With r2SCAN+rVV10//rev-vdW-DF2, we obtain for the reaction Ta((CH3)3CN)(N(CH3)2)(NH3)* → Ta((CH3)3CN)(N(CH3)2)(NH2)* + H* on N-terminated ε-TaN(10-11) (remark: this method puts whole depositions too far uphill) an energy change of the surface reaction, each species adsorbed on its own of -1.50 eV.
Calculations on the reaction CCHCHCHCC* + O* → CCCHCHCC* + OH* on the Ir(100) surface with RPBE//rev-vdW-DF2 (remark: not checked against measurements) yield an energy change of the surface reaction, each species adsorbed on its own of -0.34 eV.
With optB88-vdW//rev-vdW-DF2, we obtain for the reaction C2H2* → 2 CH* on Al-terminated θ-CuAl2(001) precovered with 5.5 N per nm² (simulation cell of 1.46 nm² in the surface plane) (remark: not checked against measurements; the surface itself rearranges; the layer rearranges into a higher form than its reference, and a lower one may exist; an adsorbed state may be short-lived) an energy change of the surface reaction, each species adsorbed on its own of -1.55 eV.
Calculations on HCOOH* → HCOO* + H* on Rh(100) with optB88-vdW//rev-vdW-DF2 (remark: not checked against measurements) yield an energy change of the surface reaction, each species adsorbed on its own of -0.69 eV.
Calculations on cyclo[CCCHCHCHCH]* → CCHCHCHCHC* on the Si-terminated (110) slab of Mo5Si3 with optB88-vdW//rev-vdW-DF2 (remark: not checked against measurements) yield an energy change of the surface reaction, each species adsorbed on its own of 0.67 eV.
Calculations on O loss from MoOBr3* to give MoBr3* and O* on the Si-terminated (10-11) facet of hexagonal-phase MoSi2 with optB88-vdW//rev-vdW-DF2 (remark: this method puts whole depositions too far uphill; the surface itself rearranges) yield an energy change of the surface reaction, each species adsorbed on its own of -0.08 eV.
With rev-vdW-DF2, we obtain for the splitting of surface-bound N2H4 into 2 surface-bound NH2 fragments on molybdenum(110) with a pre-existing chlorine coverage of 5.3 atoms per nm² (simulation cell of 1.12 nm² in the surface plane) (remark: not checked against measurements) an energy change of the surface reaction, each species adsorbed on its own of -2.28 eV.
Calculations on the etch step (*Si)SiF3 + F2(g) → *SiF + SiF4(g) (F2 breaking the last Si-Si back bond; once the site has reacted with 2 F2) on F-terminated Si(110) (one F per surface Si atom) (periodic slab with a lateral area of 1.25 nm²) with HSE06-D3(BJ)//r2SCAN+rVV10 (remark: not checked against measurements; may include the relief of strain in an etched pit) yield a ΔE (separated reactants → separated products) of -8.85 eV.
With optB88-vdW//rev-vdW-DF2, we obtain for the reaction Al(CH3CH(CH2)CH3)2(Cp)* → Al(CH3CH(CH2)CH3)2* + (Cp)* on Al-terminated D023-ZrAl3(110) (remark: this method puts whole depositions too far uphill) an energy change of the surface reaction, each species adsorbed on its own of -0.54 eV.
Calculations on the reaction Co(Me-amd)2* + H* → Co(Me-amd)* + HMe-amd* on Co/Si-terminated CoSi2(110) (HMe-amd: N,N'-dimethylacetamidine, Me-amd: N,N'-dimethylacetamidinate) with optB88-vdW//rev-vdW-DF2 (remark: this method puts whole depositions too far uphill) yield an energy change of the surface reaction, each species adsorbed on its own of -2.19 eV.
Calculations on SiBrI_ad → SiBr_ad + I_ad on the (010) facet of ScSi terminated by both Sc and Si (axis lengths c < a < b) with r2SCAN+rVV10//rev-vdW-DF2 (remark: not checked against measurements; an adsorbate has partly split) yield an energy change of the surface reaction, each species adsorbed on its own of -1.74 eV.
Calculations on Cp(ads) + O(ads) → cyclo[CCHCHCHCH](ads) + OH(ads) on the Pt(111) surface with optB88-vdW//rev-vdW-DF2 (remark: not checked against measurements) yield an energy change of the surface reaction, each species adsorbed on its own of 0.85 eV.